DFT results

Ba2SbBr (#123) was studied in SOGGA, where its ΔHf equals -1.5 eV atom⁻¹.

Within MACE-MPA-0+D3(BJ) (machine-learned potential), Zn2HfO4 (#12) is found to have a ΔHf of -2.5 eV atom⁻¹.

Within GGA-PBEsol, Hf2PtNiGe2 (#115) is found to have a ΔHf of -0.9 eV atom⁻¹.

TiNbCu (P4/nmm) was studied in vdW-DF2, where its ΔHf equals -0.1 eV atom⁻¹.

Within r²SCAN, Cu2TlAlS3Se (#1) is found to have a ΔHf of -0.6 eV atom⁻¹.

Ac4Se3SCl4 (#215) was studied in GGA-PBEsol, where its ΔHf equals -2.3 eV atom⁻¹.

Within SevenNet-0 (machine-learned potential), KHBr2 (#166) is found to have a ΔHf of -1.1 eV atom⁻¹.

LaCuPdAu (#47) was studied in DFT-LDA, where its ΔHf equals -0.3 eV atom⁻¹.

SrMg2In3Pd2 (#8) was studied in r²SCAN, where its ΔHf equals -0.6 eV atom⁻¹.

ordered In0.25Ga0.75As (#6) was studied in r²SCAN, where its ΔHf equals -0.4 eV atom⁻¹.

NbRuMo4 (#35) was studied in HSE, where its ΔHf equals 0.0 eV atom⁻¹.

Within DFT-LDA, NbSi (Cmcm) (remark: doubtful: it includes the strain energy of another functional's geometry) is found to have a ΔHf of -0.6 eV atom⁻¹.

AgCu2Sn (I-4m2) was studied in r²SCAN+SOC, where its ΔHf equals 0.1 eV atom⁻¹.

ScTiIr2 (#65) was studied in rev-vdW-DF2, where its ΔHf equals -0.9 eV atom⁻¹.

Cs4K2Rb2SeS3 (Fmm2) was studied in GGA-PBEsol, where its ΔHf equals -1.1 eV atom⁻¹.

TaAuPtPd (I-4m2) was studied in GGA-PBEsol, where its ΔHf equals -0.4 eV atom⁻¹.

Sn2GeSe2S (#8) was studied in HSE, where its ΔHf equals -0.3 eV atom⁻¹.

Within revTPSS, ZrSiC2 (#156) is found to have a ΔHf of -0.1 eV atom⁻¹.

BiSb3STe5 (#6) was studied in r²SCAN+D3(BJ)-ATM+SOC (remark: doubtful: it includes the strain energy of another functional's geometry), where its ΔHf equals -0.2 eV atom⁻¹.

Within GGA-PBEsol, Zr2NbSi2 (#127) is found to have a ΔHf of -0.9 eV atom⁻¹.

BaAuGe3 (#107) was studied in HSE (remark: doubtful: it includes the strain energy of another functional's geometry), where its ΔHf equals -0.5 eV atom⁻¹.

Within SCAN+rVV10, Ga2AlBSb4 (#111) is found to have a ΔHf of 0.1 eV atom⁻¹.

Within r²SCAN, YAg4Al (#216) is found to have a ΔHf of -0.2 eV atom⁻¹.

TiAu4Zn3 (P4/mmm) was studied in GGA-PBEsol, where its ΔHf equals -0.3 eV atom⁻¹.

BaAl2PtSi (#107) was studied in GGA-PBEsol, where its ΔHf equals -0.7 eV atom⁻¹.

Within r²SCAN, Ba2ScSnO6 (#225) is found to have a ΔHf of -2.8 eV atom⁻¹.

Within HSE, InBiS4 (#13) is found to have a ΔHf of -0.2 eV atom⁻¹.

Within r²SCAN, Sc3TiIn4 (I4/mmm) is found to have a ΔHf of -0.5 eV atom⁻¹.

Within MACE-MPA-0 (machine-learned potential), CoGa2 (#123) is found to have a ΔHf of -0.3 eV atom⁻¹.

Ba3HgN2O (#123) was studied in GGA-PBEsol, where its ΔHf equals -1.0 eV atom⁻¹.

Within SevenNet-l3i5 (machine-learned potential), PdGeSe4 (#10) (remark: doubtful: it includes the strain energy of another functional's geometry) is found to have a ΔHf of -0.2 eV atom⁻¹.

Zr2BTe (#166) was studied in GGA-PBEsol, where its ΔHf equals -0.8 eV atom⁻¹.